Calculated properties

| Formula | System | Theory | Remark | Standard Gibbs energy change at 25 °C [kJ/mol] |
|---|---|---|---|---|
| the aqueous conversion of [Cu(NO3)3]²⁻ (distorted trigonal planar, singlet, ligand bound by 3 O) to [Cu(NO3)3(H2O)]²⁻ (tetrahedral, singlet, ligand bound by 3 O) | balanced by liquid water; ligand, in any protonation state: nitrate | r2SCAN-D4/SMD//B3LYP-D4 with no outer waters | not checked against measurements | 4.6 |
| the aqueous conversion of [Hf(C4H4O5)(H2O)5]²⁺ (dodecahedral, singlet, ligand bound by 1 alcohol O and 2 carboxyl O, protonated at carboxyl O) to [Hf(C4H4O5)(H2O)6]²⁺ (dodecahedral, singlet, ligand bound by 1 alcohol O and 1 carboxyl O, protonated at carboxyl O) | balanced by liquid water; ligand, in any protonation state: L-malate | LC-ωPBE-D3(BJ)/SMD//B3LYP-D4 with no outer waters | not checked against measurements | 3.9 |
| aqueous conversion of [Co(C2H3O2)3(H2O)3]⁻ (octahedral, quartet, ligand bound by 3 carboxyl O) to [Co(C2H3O2)3(H2O)2]⁻ (octahedral, quartet, ligand bound by 4 carboxyl O) | balanced by liquid water; ligand, in any protonation state: acetate | r2SCAN-D4/SMD//B3LYP-D4 with no outer waters | not checked against measurements | 3.7 |
| the aqueous conversion of [Cd(C3H2O4)2(H2O)3]²⁻ (octahedral, singlet, ligand bound by 3 carboxyl O) to [Cd(C3H2O4)2(H2O)4]²⁻ (capped trigonal prismatic, singlet, ligand bound by 3 carboxyl O) | balanced by liquid water; ligand, in any protonation state: malonate | ωB97M-V/SMD//B3LYP-D4 with 12 explicit outer waters and a learned potential's vibrations | not checked against measurements; unsure by about 10 kJ/mol; a structure keeps a stray imaginary mode | 10.0 |
| aqueous conversion of [CuBr2(H2O)3] (square pyramidal, doublet) to [CuBr2(H2O)2] (square planar, doublet) | reaction balanced with liquid water | PBE0-D3(BJ)/SMD//B3LYP-D4 with no outer waters | not checked against measurements | -1.6 |
| aqueous conversion of [Ti(C4H5O6)(OH)2(H2O)2]⁺ (distorted octahedral, singlet, ligand bound by 1 alcohol O and 1 alcohol OH, protonated at carboxyl O ×2 and coordinated alcohol O) to [Ti(C4H5O6)(OH)2(H2O)3]⁺ (octahedral, singlet, ligand bound by 1 carboxyl O, protonated at alcohol O ×2 and carboxyl O) | balanced by liquid water; ligand, in any protonation state: L-tartrate | ωB97M-V/SMD//B3LYP-D4 with no outer waters | not checked against measurements | 11.9 |
| aqueous conversion of [Hf(C4H4O4)(OH)2(H2O)2] (octahedral, singlet, ligand bound by 2 carboxyl O) to [Hf(C4H5O4)(OH)3(H2O)2] (octahedral, singlet, ligand bound by 1 carboxyl O, protonated at carboxyl O) | balanced by liquid water; ligand, in any protonation state: succinate | PBE0-D3(BJ)/SMD//B3LYP-D4 with no outer waters | not checked against measurements | 10.4 |
| aqueous conversion of [Ce(H3SiO4)2(H2O)6]²⁺ (dodecahedral, singlet, ligand bound by 2 O, protonated at O ×6) to [Ce(H3SiO4)2(H2O)5]²⁺ (dodecahedral, singlet, ligand bound by 2 O and 1 OH, protonated at O ×5 and coordinated O) | balanced by liquid water; ligand, in any protonation state: silicate | PBE0-D3(BJ)/SMD//B3LYP-D4 with no outer waters | not checked against measurements | 9.7 |
| the aqueous conversion of [MoO2(C2HO4)2(H2O)] (distorted octahedral, singlet, ligand bound by 3 carboxyl O, protonated at carboxyl O ×2) to [MoO2(C2HO4)2] (octahedral, singlet, ligand bound by 4 carboxyl O, protonated at carboxyl O ×2) | balanced by liquid water; ligand, in any protonation state: oxalate | r2SCAN-D4/SMD//B3LYP-D4 with no outer waters | not checked against measurements | -9.8 |
| aqueous conversion of [Ce(C5HF6O2)(H2O)6]²⁺ (square antiprismatic, doublet, ligand bound by 2 carbonyl O) to [Ce(C5HF6O2)(H2O)7]²⁺ (capped square antiprismatic, doublet, ligand bound by 2 carbonyl O) | balanced by liquid water; ligand, in any protonation state: hexafluoroacetylacetonate | ωB97M-V/SMD//B3LYP-D4 with no outer waters | not checked against measurements | -0.3 |
| the aqueous conversion of [Ce(C2H5O7P2)(OH)(H2O)4] (dodecahedral, singlet, ligand bound by 3 phosphoryl O, protonated at alcohol O and phosphoryl O) to [Ce(C2H5O7P2)(OH)(H2O)4] (square antiprismatic, singlet, ligand bound by 1 alcohol O and 2 phosphoryl O, protonated at phosphoryl O ×2) | ligand, in any protonation state: 1-hydroxyethane-1,1-diphosphonate | PBE0-D3(BJ)/SMD//B3LYP-D4 with no outer waters | not checked against measurements | -2.9 |
| aqueous conversion of [Au(C3H2O4)(OH)(H2O)] (square planar, singlet, ligand bound by 2 carboxyl O) to [Au(C3H3O4)(OH)2(H2O)] (square planar, singlet, ligand bound by 1 carboxyl O, protonated at carboxyl O) | balanced by liquid water; ligand, in any protonation state: malonate | LC-ωPBE-D3(BJ)/SMD//B3LYP-D4 with no outer waters | not checked against measurements | 8.4 |